Simulation summary

Within PET-OMat-S (machine-learned potential), Ni<sub>5</sub>AuInCo (Immm, #71) is found to have a ΔE<sub>mix</sub> vs. I4/mmm Ni<sub>5</sub>AuIn<sub>2</sub> and I4/mmm Ni<sub>5</sub>AuCo<sub>2</sub> of 52.62 meV atom⁻¹.